ScNbS₂Se₂ in P3m1; PBE+D3(BJ); N(E) within ~0.2 eV of EF 0.930 states/eV per atom
ScAlSi in P6̄m2; DFT (PBE); ΔEf -0.46 eV per atom
Mo₆CaS₈ in R3̄, -0.8% strain applied along the [0001] axis; GFN1-xTB (tight binding); atomic volume 17.7 A^3/atom
HfTiO₄ in R3̄m; DFT (PBEsol); atomic volume 9.8 A^3/atom
Ru₄GeSi₃ in R3; DFT (PBEsol) (remark: without LO-TO splitting); highest Γ-point phonon frequency 437 cm⁻¹
Bi-IV in Cmce, +1.6% biaxial strain in the (001) plane; DFT (PBEsol); N(E) within ~0.2 eV of EF 0.524 states/eV per atom; energy relative to the unstrained structure 3.746 meV atom⁻¹; average in-plane stress (σxx + σyy)/2 (tensile > 0) 1.322 GPa
AuAg₂Cl₃ in Cmcm; DFT (PBEsol); atomic volume 21.2 A^3/atom
GaTe, freestanding sheet, constrained to the GaSe lattice; DFT (PBE); valence band maximum below the vacuum level 4.49 eV